hybrid DFT (HSE06) predicts that Cu2MgSiTe4 (I-42m) has a theoretical band gap of 1.56 eV. DFT (r2SCAN) gives monoclinic zirconium(IV) molybdate (C2/c) a theoretical band gap of 3.32 eV. r2SCANh gives monoclinic Ag₂₃CdO₃₂Sb₇Tc (C2) a theoretical band gap of 0.64 eV. DFT (r2SCAN) gives hexagonal Au₂B₂CaNaPt₆ (P6/mmm) a theoretical band gap of 0.00 eV. r2SCAN+D4 gives trigonal HgN₂O₆ (P3̄) a theoretical band gap of 1.97 eV. hybrid DFT (HSE06) gives orthorhombic FGaH₂O₂ (P2₁2₁2₁) a theoretical band gap of 5.98 eV. DFT (r2SCAN) gives tetragonal CoGaPt₂ (I4/mmm) a theoretical band gap of 0.00 eV. hybrid DFT (HSE06) predicts that monoclinic BaO₂Sn (C2/c) has a theoretical band gap of 2.74 eV.